* SnCdO₂ (P4/nmm, No. 129): rev-vdW-DF2 enthalpy of formation -1.1 eV/atom
* Nb₂TaP₃ (Immm, No. 71): PBE enthalpy of formation -0.6 eV/atom
* SnGe2S3 (I4/mmm): PBE enthalpy of formation -0.3 eV/atom
* Li2BaMgP2O8 (P-3m1): TPSS (remark: doubtful: it includes the strain energy of another functional's geometry) enthalpy of formation -2.6 eV/atom
* ZnSiBi₂ (P3m1, No. 156): PET-MAD-S 1.6 (machine-learned potential) enthalpy of formation 0.2 eV/atom
* Zr₂HfSn₃O₉ (Cmmm, No. 65): SevenNet-0 (machine-learned potential) enthalpy of formation -2.4 eV/atom
* BiLiSCl₂ (Cmcm, No. 63): PBE+D3(BJ) enthalpy of formation -1.2 eV/atom
* RuNa₂O₃ (C2/m, No. 12): PBE enthalpy of formation -1.3 eV/atom
* kappa-AlCo3C (Pm-3m): PBE enthalpy of formation -0.2 eV/atom
* VCoAg₂F₇ (Imma, No. 74): PBE+U enthalpy of formation -2.3 eV/atom
* NbHfCaKO₆ (F4̄3m, No. 216): LDA enthalpy of formation -3.3 eV/atom
* PbMgSe₂ (R3m, No. 160): MACE-MPA-0 (machine-learned potential) enthalpy of formation -0.8 eV/atom
* AlBNP (R3m, No. 160): PBE+D3(BJ) enthalpy of formation -0.8 eV/atom
* ordered Cd₀.₈Hg₀.₂Te (R3m, No. 160): PET-OMat-S (machine-learned potential) enthalpy of formation -0.4 eV/atom
* Al₂ZnS₂Se₂ (Cmm2, No. 35): PBE enthalpy of formation -0.9 eV/atom
* Nb₆TaC₇ (R3̄m, No. 166): PET-MAD-S 1.6 (machine-learned potential) enthalpy of formation -0.7 eV/atom
* CdSnTe₂ (R3̄m, No. 166): PBEsol enthalpy of formation -0.3 eV/atom
* ZnSiN₂ (P6̄m2, No. 187): PBE+D3(BJ) (remark: doubtful) enthalpy of formation 0.4 eV/atom
* Eu2Cu9Co3As7 (P-6): PBE+U enthalpy of formation -0.2 eV/atom
* ζ-Ta₄C₃ (R3̄m, No. 166): PBEsol enthalpy of formation -0.7 eV/atom
* HgAg₂SiTe₄ (I4̄2m, No. 121): PBEsol enthalpy of formation -0.1 eV/atom
* ZrCaO₃ (R3̄, No. 148): r²SCAN (remark: doubtful: it includes the strain energy of another functional's geometry) enthalpy of formation -3.6 eV/atom [lab value: ZrCaO3 (Pnma): formation enthalpy -3.6625 eV/atom (298 K)]
* MoCrTa₂P₄ (P3m1, No. 156): PBEsol (remark: doubtful: it includes the strain energy of another functional's geometry) enthalpy of formation -0.8 eV/atom
* periclase (MgO): MACE-MPA-0 (machine-learned potential) enthalpy of formation -2.8 eV/atom [lab value: formation enthalpy -601.7 kJ/mol, or -3.1181 eV/atom (298.15 K, coarse-grained)]
* W6Cr6B (Fd-3m): PBE enthalpy of formation 0.0 eV/atom
* ordered Hf₀.₅Ti₀.₅S₃, 2D form: rSCAN (remark: doubtful: it includes the strain energy of another functional's geometry) enthalpy of formation -1.3 eV/atom
* TaZnO₃ (Pm3̄m, No. 221): SevenNet-0 (machine-learned potential) enthalpy of formation -1.9 eV/atom
* HfTiSe4 (P-4m2): PBE enthalpy of formation -0.9 eV/atom
* Ni₅Co₅HfCa (Cmm2, No. 35): LDA enthalpy of formation -0.1 eV/atom
* Ni₂CaAs₂ (I4/mmm, No. 139): SCAN (remark: doubtful: it includes the strain energy of another functional's geometry) enthalpy of formation -0.7 eV/atom
* Zn₃SiGe₂N₆ (C2/m, No. 12): LDA (remark: doubtful: it includes the strain energy of another functional's geometry) enthalpy of formation -0.3 eV/atom
* PbZnZr2O6 (P4/mmm): PBEsol enthalpy of formation -2.2 eV/atom